Formula	Symmetry	Case	Functional	Remark	Result
Co5PtNi2	I4/mmm	-	PET-OMat-S (machine-learned potential)	-	volume 11.5 Å³ per atom
Sc2Mo2BC2	P1, No. 1	-	SevenNet-0 (machine-learned potential)	-	formation energy -0.42 eV per atom
Pt3Au	Pm-3m	-	EAM (force field)	-	volume 15.5 Å³ per atom
SrTiV2O8	P-3m1, No. 164	-	MVS	-	computed smallest direct gap 2.725 eV
Zr3CoPd2Ge3	Amm2, No. 38	-	MACE-MPA-0 (machine-learned potential)	-	volume 16.7 Å³ per atom
Au2Pd2SnBi	Cmcm, No. 63	-	PET-OMat-S (machine-learned potential)	without LO-TO splitting	highest zone-center phonon 166 cm⁻¹
Mn4SiC2As	P-6m2, No. 187	-	PBEsol	not the ground state	volume 10.5 Å³ per atom
Nb2MoReSe8	P3m1, No. 156	-3% (0001) biaxial strain	GFN1-xTB (tight binding)	doubtful: it relaxed to a cell whose proportions differ from the given one's by over 8%	volume 17.6 Å³ per atom
NiPtTe10	C2/m, No. 12	-1% (001) biaxial strain	SevenNet-l3i5 (machine-learned potential)	-	volume 29.4 Å³ per atom
Mn2FeNi6	C2/m, No. 12	-	SevenNet-0 (machine-learned potential)	without LO-TO splitting	highest zone-center phonon 255 cm⁻¹
MoIr	Pmma, No. 51	keeping the NbIr lattice	vdW-DF3-opt2	-	density of states within about 0.4 eV of the Fermi level 0.741 states/eV per atom
CoCrCl6	R-3	-	SOGGA11	-	magnetic moment 0.12 μB per atom
selenium(IV) oxide	P4_2/mnm, No. 136	-	rev-vdW-DF2	-	bulk modulus 162 GPa
Li4Nb4SO7	Cm, No. 8	+0.75% (001) biaxial strain	r2SCAN	-	hole mass (harmonic mean over directions) 0.724 m_e; energy relative to the unstrained cell 0.926 meV/atom; mean in-plane stress, positive in tension 2.344 GPa
WAs2	Cmc21	-1% uniaxial strain along [001]	r2SCAN	-	longest distance from As to its first shell of neighbours 2.613 Å; mean transverse strain 0.257 %
AgAlGeO4	I-4, No. 82	+2.4% (001) biaxial strain, out-of-plane dimension fixed	r2SCAN	doubtful	hole mass (harmonic mean over directions) 5.565 m_e